Simulation summary

crystal & system & functional & remark & net Ru growth per cycle (100 °C) [atoms/nm²] & net Ru growth per cycle (200 °C) [atoms/nm²] \\
\hline
thermal ALD recipe for Ru on Ru(0001) (pulse order: CpRu(CO)2C2H5, O$_{2}$, NH$_{3}$) & doses: 10 Pa for 2 s then 100 Pa for 10 s then 100 Pa for 10 s, with 5 s purges & a mean-field microkinetic model on r²SCAN+rVV10//rev-vdW-DF2 (worse than guessing on published processes) & this model missed its lab check; the model has no sink for the precursor's carbon, so any that stays limits growth; no growth of Ru, with solid C favoured; that may be false, as this functional puts deposition too far uphill & 0.00 & 0.00 \\